Calculated properties

We ran MACE-MPA-0 (machine-learned potential) on orthorhombic VMoB4 (Pmmm) and found that its VRH shear modulus G is 228.4 GPa and its VRH Young's modulus is 556.6 GPa.

We ran r2SCAN+SOC on trigonal CsLi3S2 (P-3m1) and found that its CBM effective mass is 0.44 mₑ.

When Zr2GeSiO8 (I-4) (-1.2% uniaxial strain along [001]) is calculated with rigid-ion Morse (force field), the atomic volume is 10.2 Å³ per atom.

We ran PBE on Pb3Ti2SnO9 (Cm) (+1.5% shear strain between [001] and [010]) (remark: doubtful) and found that its harmonic mean of the directional hole effective masses is 0.600 mₑ.

We ran EAM (force field) on gamma-titanium monoaluminide and found that its elastic constant C44 is 27.45 GPa, its isotropic Poisson ratio (VRH) is 0.355, its polycrystalline P-wave velocity is 5.290 km/s, its aggregate shear-wave velocity VS is 2.511 km/s and its Debye temperature from elastic constants is 324.6 K. Experiment gives TiAl (γ, P4/mmm) a Poisson's ratio of 0.238.

We ran LDA on orthorhombic PbRuO4 (Cmmm) (at 8 GPa) and found that its net magnetization is 0.00 μ_B/atom.

When ZrTaW2Si8 (C222) (-2% uniaxial strain along [100]) is calculated with PBEsol, the d_max from Ta to its first coordination shell is 3.234 Å and the mean lateral strain ε_lat is 0.473 %.

When GeS2 (I-42d) (+3% uniaxial strain along [110], other dimensions held) is calculated with PBE+D3(BJ), the calculated smallest valence-to-conduction band gap at the same k-point is 2.541 eV.

We ran PET-OMAD-S (machine-learned potential) on LuCuSn (P63mc) (+0.8% biaxial strain in the (10-10) plane) and found that its strain energy is 1.076 meV atom⁻¹ and its average in-plane stress (σxx + σyy)/2 (tensile > 0) is 1.075 GPa.

We ran PBEsol on rhombohedral RuNiGe4 (R-3m) and found that its mean density of states in a window of roughly ±0.2 eV centred on EF is 0.477 states/eV per atom.

We ran PBE+D4 on 4H-zinc(II) sulfide (+0.8% (10-10) biaxial strain) and found that its harmonic mean of the directional hole effective masses is 0.429 mₑ. As measured, unstrained ZnS (phase not stated) has a hole mass of 0.57 m_e (average weighted mass).

When 2H-CuGaO2 (P63/mmc) (+3% biaxial strain in the (0001) plane) is calculated with PET-OMAD-S+D3(BJ) (machine-learned potential), the strain energy is 16.28 meV atom⁻¹ and the average in-plane stress (σxx + σyy)/2 (tensile > 0) is 7.684 GPa.